DFT results

Q: What does DFT (r2SCAN) give for a Ga atom (bonded to 4 O; 3.28 Å from the defect) at an O vacancy (charge 0; the missing O was bonded to 3 Ga; nearest metals Ga at 1.6 Å, Ga at 1.7 Å, Ga at 2.3 Å, Ga at 3.2 Å and Ga at 3.3 Å) in Ga-Zn-O in the amorphous phase (Ga:Zn at. ratio 5:1) (remark: such values missed their lab check; a learned potential made the glass; includes a lasting rearrangement of the glass)?
A: The C_Q(⁷¹Ga) is -20.1 MHz and the asymmetry parameter η of the electric field gradient tensor is 0.27.

Q: What does DFT (r2SCAN) give for a Ga atom (bonded to 6 O; to 5 O without the defect; 3.60 Å from the defect) at an O vacancy (charge +2; the missing O was bonded to 3 Ga; nearest metals Ga at 1.9 Å, Ga at 1.9 Å, Ga at 2.0 Å, Ga at 3.1 Å and Ga at 3.2 Å) in glassy Ga2O3 (remark: such values missed their lab check; a learned potential made the glass; the sign means little, as η is near 1)?
A: The C_Q(⁷¹Ga) is 19.3 MHz and the asymmetry parameter η of the electric field gradient tensor is 1.